First-principles data

## intermetallic Y₂GaAl (P4/mmm, No. 123)
r²SCAN results
(ρλ)_ab: 20.74 10⁻¹⁶ Ω m²
out-of-plane (c-axis) ρλ product: 20.32 10⁻¹⁶ Ω m²

## intermetallic MoRh (P4/mmm, No. 123)
r²SCAN+rVV10 results
(ρλ)_ab: 6.968 10⁻¹⁶ Ω m²
out-of-plane (c-axis) ρλ product: 7.846 10⁻¹⁶ Ω m²